{"formula": "IrCo4Ni3", "sg": "P3m1", "case": "(11-20) surface, 3.8 Å film", "xc": "hybrid DFT (HSE06)", "remark": "doubtful: the cells may be in different spin or electronic states, so their differences needn't come from the stated change", "density of states N(E) averaged over approximately E_F ± 0.2 eV [states/eV per atom]": 0.193, "spin polarisation in the vicinity of the Fermi level [%]": 17.34, "largest on-site spin moment [μB]": 2.209}